Simulation summary

optPBE-vdW predicts that neutral Mn_Ni (next to 4 Fe, 4 Mn, 2 Ni and 2 Pd) in intermetallic Mn₂Fe₄PdNi₅ [#10] (supercell size: 24 atoms) (remark: doubtful) has a DOS within ~0.4 eV of EF of 1.050 states/eV per atom, a spin polarisation near the Fermi level of 1.67 %, a cell spin magnetic moment of 31.75 μB and a maximum site-projected spin moment of 2.705 μB.

r²SCAN predicts that intermetallic ZrPd₆Ga [#123] has a DOS within ~0.4 eV of EF of 0.386 states/eV per atom.